We ran DFT-PBEsol on Pb7Pt2Sn [Cm] ((001) biaxial strain, ε = +0.5%) and found that its volume is 27 Å³/atom.
We ran DFT-PBEsol on CrN3NbTi [P-3m1] (P-3m1 ordering, 33% unlike pairs) (remark: doubtful) and found that its magnetic moment is 0.4 μB/atom.
When Bi3SbSeTe5 [Pm] (uniaxial strain ∥ [100]: -2.4%, transverse dimensions constant) is calculated with optB88-vdW, the theoretical smallest direct gap is 0.227 eV.
When CoNi2Si6 [Cmmm] is calculated with PET-OMat-S (machine-learned potential), the volume is 13 Å³/atom.
When Cu [I4/mmm] is calculated with DFT (r2SCAN), the density of states within about 0.2 eV of the Fermi level is 0.293 states/eV per atom and the mean Fermi velocity is 11.39 10⁵ m/s.
When BrO2Sb [P4/mmm] is calculated with DFT (r2SCAN), the mean Fermi velocity is 2.304 10⁵ m/s.
We ran DFT (LDA) on ordered Hf0.5Ti0.5O2 [P4/mmm] (in the HfZrO4 lattice) (remark: doubtful) and found that its mean electronic relative permittivity is 7.975 and its long-wavelength refractive index (mean over directions) is 2.824. As measured, Hf0.5Ti0.5O2 (orthorhombic, Pbcn) has a refractive index of 2.2 (film, at 550 nm, annealed, XPS Hf:Ti 0.38:0.62).
We ran DFT-PBEsol on CaF2-type Al2Pt and found that its density of states within about 0.2 eV of the Fermi level is 0.390 states/eV per atom, its mean Fermi velocity is 9.970 10⁵ m/s, its shear modulus (Hill average) is 41.45 GPa, its Young's modulus (Hill average) is 113.1 GPa, its elastic constant C11 is 185.2 GPa and its elastic constant C12 is 115.5 GPa.
We ran PET-MAD-S 1.6 (machine-learned potential) on AgF2Na [R-3m] and found that its bulk modulus is 59 GPa.
When AgCo [P-6m2] is calculated with MACE-MPA-0 (machine-learned potential), the lowest optical phonon at the zone centre (negative if imaginary) is 82.49 cm⁻¹.
We ran PET-OMat-S (machine-learned potential) on Zn6SSe5 [P3m1] and found that its volume is 23 Å³/atom.
We ran DFT (LDA) on Cd3Mg4S4Se3 [R3m] ((11-20) biaxial strain, ε = -2.4%) and found that its theoretical smallest direct gap is 1.216 eV.